Calculated properties

Compound; Space group; Functional; ε2 at 0.5 eV excluding the intraband (Drude) term; ε2 at 0.75 eV excluding the intraband (Drude) term; ε2 at 1 eV excluding the intraband (Drude) term; ε2 at 1.25 eV excluding the intraband (Drude) term; ε2 at 1.5 eV excluding the intraband (Drude) term; ε2 at 2 eV excluding the intraband (Drude) term
Sc₂RhZn; Pmma, no. 51; r2SCAN; 66; 41; 31; 24; 19; 12